formula & symmetry & system & theory & remark & surface formation energy [J/m2] \\
\hline
tetragonal Sn$_{5}$PoTe$_{4}$ & I4/m & (310) face & r2SCAN+rVV10 & - & 0.30 \\
tetragonal Bi$_{2}$La$_{4}$Sb & I-42d & (310) face & PBEsol & - & 0.88 \\
orthorhombic Cd$_{2}$Cs$_{4}$GeSiTe$_{8}$ & Pca2$_{1}$ & (012) face & r2SCAN+rVV10 & - & 0.29 \\
tetragonal ordered InAs$_{0.5}$P$_{0.5}$ & P-4m2 & (111) face & r2SCAN+rVV10 & - & 0.95 \\
tetragonal TlInSe2 & I4/mcm & (110) surface & r2SCAN & - & 0.16 \\
K2Ti2O5 & C2/m & (001) surface & r2SCAN & - & 0.37 \\
cubic caesium lithium molybdate (CsLiMoO$_{4}$) & F-43m & (100) face & r2SCAN & - & 0.36 \\
cubic Re$_{6}$Sr$_{4}$O$_{19}$ & I23 & (100) face & r2SCAN & - & 1.07 \\
tetragonal beryllium telluride (BeTe) & P4$_{2}$/mnm & (001) face & r2SCAN & - & 0.35 \\
tetragonal Bi$_{2}$Ba$_{4}$O & I4mm & (101) face & r2SCAN+rVV10 & - & 0.63 \\
Cu3GeS4 & I-42m & (105) surface & r2SCAN+rVV10 & - & 0.79 \\
hexagonal Pt$_{3}$Rb$_{4}$S$_{5}$ & P6$_{3}$/mcm & (0001) face & r2SCAN & may be polar & 0.19 \\
cubic Si$_{4}$C$_{3}$ & I2$_{1}$3 & (332) face & r2SCAN & may be polar & 2.27 \\
tetragonal lead zirconate titanate 50/50 (Pb$_{2}$ZrTiO$_{6}$) & I4mm & (211) face & r2SCAN & perhaps lowered by a distortion & 0.96 \\
cubic OsHfTe & F-43m & (111) face & r2SCAN+rVV10 & - & 1.74 \\
hexagonal Nb$_{2}$Ta$_{5}$ & P6/mmm & (11-20) face & r2SCAN & - & 2.56 \\
rhombohedral SnSc$_{2}$Te & R-3m & (10-17) face & r2SCAN+rVV10 & - & 0.89 \\
orthorhombic SnTi$_{2}$O$_{6}$ & Pbcn & (010) face & r2SCAN & - & 1.28 \\
hexagonal In$_{2}$SrP$_{2}$ & P6$_{3}$/mmc & (20-21) face & r2SCAN+rVV10 & may be polar & 0.94 \\
Li3MgGeP3 & Cc & (13-1) surface & r2SCAN & may be polar & 0.70 \\
triclinic W$_{2}$Sn$_{3}$O$_{9}$ & P-1 & (-112) face & r2SCAN & - & 0.34 \\
monoclinic PSe & P2$_{1}$/c & (001) face & r2SCAN+rVV10 & - & 0.14 \\
hexagonal Mg$_{2}$SrN$_{2}$ & P6$_{3}$/mmc & (10-10) face & r2SCAN & - & 1.02 \\
rhombohedral In$_{3}$BrCl$_{3}$ & R3c & (01-12) face & r2SCAN+rVV10 & perhaps lowered by a distortion & 0.08 \\